DFT results

rhombohedral ordered Ge0.875Si0.125 (R3m, #160), neutral germanium vacancy (V_{Ge}) (site 4 of 7), 32 atoms per supercell by DFT-PBEsol -> calculated gap between filled and empty levels 0.000 eV
hexagonal ordered Si0.5Ge0.5 (P63/mmc, #194), neutral germanium vacancy (V_{Ge}), 32 atoms per supercell by DFT-PBEsol -> calculated gap between filled and empty levels 0.000 eV
InGaS2 (P-3m1), As substituting for S (next to 3 Ga), 25% As by PBE+D3 -> calculated gap between filled and empty levels 0.000 eV
MgCd3Zn2O6 (P3m1) by DFT-PBE -> calculated gap between filled and empty levels 0.147 eV
trigonal SnSi5Ge6 (P3m1, #156), silicon-site aluminum (Al_{Si}) (site 2 of 5), sublattice concentration 1/20 by DFT-PBEsol -> calculated gap between filled and empty levels 0.000 eV
rhombohedral BiSb3Se6 (R3m, #160) by revTPSS -> calculated gap between filled and empty levels 0.142 eV
trigonal ZrSSe (P3m1, #156), neutral antisite sulfur on the selenium sublattice (S_{Se}) (site 2 of 3), 36 atoms per supercell by DFT (LDA) -> calculated gap between filled and empty levels 0.150 eV, calculated widest gap near the Fermi level 0.223 eV [experimental value: ZrSSe (P-3m1): band gap = 1.46 eV (single crystal, n-type, approximate)]
GeTiO3, Li substituting for Ge in a sheet, 1 in 6 by HSE03 -> calculated gap between filled and empty levels 1.415 eV, net spin moment of the cell 1 μB, largest spin moment on one atom 0.341 μB
MoSe2, Fe substituting for Mo in a sheet, 25% Fe by DFT-r2SCAN -> calculated gap between filled and empty levels 0.049 eV
half-Heusler TiPtSn, titanium-site vanadium, sublattice concentration 1/8 by DFT-r2SCAN -> calculated gap between filled and empty levels 0.000 eV
GaInSb2 (P3m1), neutral Sb-on-In antisite, 36-atom cell by DFT-PBE -> calculated gap between filled and empty levels 0.000 eV
orthorhombic Sr2CrO4Cl (Pbcm, #57) by DFT-HSE06 -> calculated gap between filled and empty levels 2.373 eV, largest spin moment on one atom 0.771 μB
diamond-cubic Ge (Fd-3m, #227), carbon substitutional (C_{Ge}), sublattice concentration 1/32 by DFT (LDA) -> calculated gap between filled and empty levels 0.000 eV
hexagonal CsVBr3 (P63/mmc, #194), neutral cesium vacancy (Vac_{Cs}), 30 atoms per supercell by DFT-PBEsol (remark: not the ground state) -> calculated gap between filled and empty levels 0.000 eV
monoclinic In4GaAs2Sb3 (Cm, #8) by vdW-DF-cx -> calculated gap between filled and empty levels 0.000 eV
tetragonal SnF4 (I4/mmm, #139), tin-site indium (In_{Sn}), sublattice concentration 1/5 by B3LYP -> calculated gap between filled and empty levels 0.000 eV, net spin moment of the cell 1 μB, largest spin moment on one atom 0.305 μB
rhombohedral ordered Ge0.75Si0.25 (R-3m, #166), germanium-site arsenic (As_{Ge}) (site 2 of 3), in-plane biaxial strain of +1%, (0001) orientation (pseudocubic {111}), 1-in-24 substitution by GFN1-xTB (tight binding) -> calculated gap between filled and empty levels 0.000 eV
triclinic In5P2AsSb2 (P1, #1) by DFT-PBE -> calculated gap between filled and empty levels 0.044 eV
Sn2Ge3Si3 (Cm) by DFT-PBEsol -> calculated gap between filled and empty levels 0.000 eV
trigonal InGaPAs (P3m1, #156), arsenic-site silicon (Si_{As}) (next to 1 Ga and 3 In), sublattice concentration 1/8 by DFT-PBEsol (remark: doubtful: the moment doesn't fit the electron count, so bands are partly filled on this k-mesh) -> calculated gap between filled and empty levels 0.000 eV
orthorhombic InGaAsSb (Pmm2, #25), neutral antisite antimony on the arsenic sublattice (Sb_{As}), 32 atoms per supercell by DFT-PBEsol -> calculated gap between filled and empty levels 0.000 eV
SnS2 (I41/amd), P substituting for S, 1 in 16 by DFT-HSE06 -> calculated gap between filled and empty levels 0.499 eV, net spin moment of the cell 1 μB, largest spin moment on one atom 0.311 μB
rhombohedral Zr3S2Se4 (R3, #146) by DFT (LDA) -> calculated gap between filled and empty levels 0.130 eV
trigonal Hf3SSe5 (P3m1, #156), selenium-site arsenic (As_{Se}) (site 4 of 5), 20% As doping by PBE0 (remark: doubtful: the moment doesn't fit the electron count, so bands are partly filled on this k-mesh) -> calculated gap between filled and empty levels 0.000 eV, net spin moment of the cell 0.500 μB, largest spin moment on one atom 0.199 μB
trigonal In2AlAs3 (P3m1, #156), aluminum-site tin (Sn_{Al}), sublattice concentration 1/4 by vdW-DF-cx -> calculated gap between filled and empty levels 0.000 eV
trigonal Ga5AlN3P3 (P3m1, #156) by r²SCAN+rVV10 -> calculated gap between filled and empty levels 0.000 eV
rhombohedral ordered In0.4Ga0.6N (R3m, #160), nitrogen-site oxygen (O_{N}) (site 2 of 5), 6.67% O doping by DFT (LDA) -> calculated gap between filled and empty levels 0.000 eV
GeSi9 (Cm), Ga substituting for Si (site 1 of 9), 1 in 27 by DFT-PBEsol -> calculated gap between filled and empty levels 0.000 eV
trigonal Hg2Zn4Se5Te (P3m1, #156) by DFT-HSE06 -> calculated gap between filled and empty levels 0.021 eV
Al7GaP4As4 (Pmm2), neutral As-on-P antisite (next to 4 Al), 32-atom cell by PBE0@PBE -> calculated gap between filled and empty levels 2.564 eV
trigonal Hf2ZrSe6 (P-3m1, #164), selenium-site phosphorus (P_{Se}) (site 2 of 3), 16.7% P doping by r²SCANh (remark: doubtful: the moment doesn't fit the electron count, so bands are partly filled on this k-mesh) -> calculated gap between filled and empty levels 0.000 eV, net spin moment of the cell 0.625 μB, largest spin moment on one atom 0.199 μB
CoSi (R3), Ga substituting for Si (site 2 of 2), under +1.6% of biaxial strain in the (111) plane, 1 in 16 by DFT-PBEsol -> calculated gap between filled and empty levels 0.000 eV